[r2SCAN on r2SCAN+rVV10 geometries] TiN(111), with a full layer of O in the places of the next N, and H on one O in three, surface Ti atom (bonded to 3 O, and to 3 F and Mo of the adsorbate; 1.0 Å above the adsorbate-free surface's top heavy atom) beside intact adsorbed MoF6, coverage 1.08 per nm² (remark: an idealized termination; may be in another magnetic state; a bond of the surface opens): Bader charge of Ti (ground state) = 2.11 e, Bader charge of Ti (with the core hole, counting its charge) = 1.68 e, local spin moment of Ti (ground state) = 0.00 μB, local spin moment of Ti (with the core hole) = 1.99 μB